Calculated properties

| Compound | Symmetry | System | Functional | Remark | Result | experimental value |
|---|---|---|---|---|---|---|
| KOsWO₆ | Ima2 | - | r2SCAN+rVV10 | - | volume 14.8 Å³ per atom | - |
| BaIn₂O₂S₂ | P6̄m2 | - | DFT (r2SCAN) | - | net moment 0.00 μB per atom | - |
| Mo₃Se₄ | R3̄ | - | DFT (r2SCAN) | - | share of Se p in the states at the Fermi level 32 % | - |
| NaLuW₂O₈ | I4̄m2 | - | DFT (r2SCAN) | - | density 6.75 g/cm³; energy above competing phases 69 meV/atom; cohesive energy 6.30 eV/atom | - |
| KFeTi₂O₆ | Amm2 | - | DFT (r2SCAN) | - | density 3.56 g/cm³; energy above competing phases 20 meV/atom; cohesive energy 5.93 eV/atom | - |
| Ho3SbS6 | R3 | - | hybrid DFT (HSE06) | 4f levels left out | computed band gap 2.41 eV | - |
| La2O3 | Pnma | - | hybrid DFT (HSE06) | - | computed least direct gap 3.80 eV | La2O3 (C-form, Ia-3): optical gap 5.6 eV (film, onset of strong absorption, UV absorption edge) |
| Sr₂NiIrO₆ | I4/m | - | DFT (r2SCAN) | - | energy of formation -1.93 eV per atom | - |
| Ta₂O₃Cl₄ | C2/m | - | DFT (r2SCAN) | - | net moment 0.00 μB per atom | - |
| V₂SbP | Cmcm | double counting: fixed, kelvin: 600 | PBEsol+DMFT at 600 K with a fixed double counting | - | magnetic ions' share of the states at the poorer edge of the gap by DMFT, taken as 0 if there is no gap or a wide band sets it 0.0 % | - |
| In₄P₂S₃ | Imm2 | - | DFT (r2SCAN) | - | density 4.24 g/cm³; energy above competing phases 37 meV/atom; cohesive energy 3.36 eV/atom | - |
| Cr2O4F | C2/c | - | DFT (PBE) | - | net moment 0.00 μB per atom | - |
| Mn₂GeO₄ | Fddd | - | r2SCAN+U | - | energy of formation -1.98 eV per atom | - |
| Ca₂TiF₆ | I4/mmm | - | DFT (r2SCAN) | - | volume 12.7 Å³ per atom | - |
| CsCuMgTe₂ | I4̄m2 | - | DFT (PBE) | - | energy of formation -0.75 eV per atom | - |
| Mn2AlSbO6 | R3 | - | DFT (r2SCAN) | - | net moment 0.00 μB per atom | - |
| YAg₃Cl₆ | R3̄ | - | r2SCAN+rVV10 | - | volume 24.6 Å³ per atom | - |
| ZnO | F-43m | - | DFT (r2SCAN) | - | density 5.73 g/cm³; energy above competing phases 9 meV/atom; cohesive energy 3.78 eV/atom | ZnO (P63mc): cohesive energy 728.18 kJ/mol (enthalpy of atomisation at 298.15 K); ZnO (wurtzite, P63mc): density 5.7 g/cm³ (300 K) |
| MnCrVS₃ | Cc | - | DFT (r2SCAN) | - | computed least direct gap 0.32 eV | - |
| Ba₂LaCuTiO₇ | I4mm | - | DFT (r2SCAN) | - | net moment 0.00 μB per atom | - |
| LiTaO₃ | Pnma | - | DFT (r2SCAN) | - | bulk modulus 88 GPa | LiTaO3 (R3c): bulk modulus 124.6 GPa (single crystal, 298 K, constant E, Reuss value from measured single-crystal elastic constants) |
| NaScTe2 | R-3m | - | DFT (PBE) | - | volume 29.3 Å³ per atom | - |
| B1 NdS | - | - | DFT (PBE) | 4f moments left out | net moment 0.00 μB per atom | - |
| Gd₂Ir₃Si₅ | Ibam | - | DFT (r2SCAN) | - | volume 16.7 Å³ per atom | - |